tetragonal AlGa₂Co₃(1 1 0) (space group P4/mmm), 8.0 Å thick film by HSE06 → density of states N(E) averaged over approximately EF ± 0.2 eV 0.341 states/eV per atom